DFT results

## CsCl-type CaO
SCAN results
E_form: -2.82 eV atom⁻¹
lab value: CaO (cubic, Fm-3m): formation enthalpy = -635.5 kJ/mol (293 K)

## tetragonal In2GeS [I-42d, no. 122]
HSE06 results
E_form: -0.29 eV atom⁻¹

## triclinic PSe2S3F [P1, no. 1]
rVV10 results
E_form: -0.42 eV atom⁻¹

## monoclinic Li2ZnSiS2Se2 [C2, no. 5]
PBEsol results
E_form: -0.91 eV atom⁻¹

## TiSn3Se8 [P2/m]
rVV10 results
E_form: -0.47 eV atom⁻¹

## trigonal Ti2SSe2Te [P3m1, no. 156]
BEEF-vdW results
E_form: -1.06 eV atom⁻¹

## orthorhombic Sn2Cd3SSe4 [Imm2, no. 44]
optB86b-vdW results
remark: doubtful: it includes the strain energy of another functional's geometry
E_form: -0.47 eV atom⁻¹

## Cd4ZnS4Se [R3m]
r2SCAN results
E_form: -0.83 eV atom⁻¹

## trigonal Hf2Co [P-3m1, no. 164]
r2SCAN results
remark: doubtful
E_form: 0.05 eV atom⁻¹

## orthorhombic Hf4Nb4ZnIn [Cmmm, no. 65]
r2SCAN+rVV10 results
E_form: -0.13 eV atom⁻¹

## monoclinic Fr2Li3I4Br [C2/m, no. 12]
PET-MAD-S 1.6+D3(BJ) (machine-learned potential) results
E_form: -1.77 eV atom⁻¹

## Cd3HgSb4P4 [R3m]
rSCAN results
remark: doubtful: it includes the strain energy of another functional's geometry
E_form: 0.17 eV atom⁻¹